Computed values

Crystal & Space group & System & Method & Remark & Result \\
\hline
cubic ordered Ga0.25Al0.75P & P-43m & substitutional Cu on the Ga site (Cu_Ga), an ordered alloy & DD-RSH-CAM & this method missed its lab check & highest stable charge state 0.00 e; minimum stable charge q_min -2 e \\
rhombohedral BaTiO3 & R3m & Ir on Ba's site & DD-RSH-CAM & a further charge may be stable; the carriers may be the host's own; a charge may not be stable & highest stable charge state 7 e \\